According to r2SCAN+rVV10, BiIn3Te4 (I4/mmm) has a formation energy from the elements of -0.3 eV/atom.
At the r2SCAN level, MgGa5O8 (F-43m) shows a formation energy from the elements of -2.1 eV/atom.
According to r2SCAN, Sr8Hg8SeS15 (P1) has a formation energy from the elements of -1.3 eV/atom.
At the r2SCAN level, AuTaS2 (P-6m2) shows a formation energy from the elements of -0.9 eV/atom.